Computed values

When a ferroelectric o-phase (Pca21) Hf₀.₅Zr₀.₅O₂ (001) layer between two grounded O-terminated IrO₂ (100) contacts (8 cation planes thick, ordered alloy, rutile IrO2 strained to fit the film, abrupt single-domain model, polarization counted from cubic fluorite, with 1/2 O removed for each outermost cation at its top interface, polarized away from the top interface, at the interface that the polarization points toward) is calculated with r²SCAN+rVV10 (remark: not checked against measurements; the film reconstructed here), the areal density of contacts from the film's O to the electrode's Ir is 7.6 per nm², the shortest length of contacts from the film's O to the electrode's Ir is 1.91 Å, the mean length of contacts from the film's O to the electrode's Ir is 2.03 Å, the areal density of contacts from the film's Hf to the electrode's O is 5.0 per nm², the shortest length of contacts from the film's Hf to the electrode's O is 2.02 Å and the mean length of contacts from the film's Hf to the electrode's O is 2.11 Å.